DFT results

According to vdW-DF3-opt1, the neutral Al vacancy (11-fold site) in gamma-brass Cu9Al4 (52-atom cell, Al-rich) (remark: doubtful) has an energy of formation of 2.2 eV.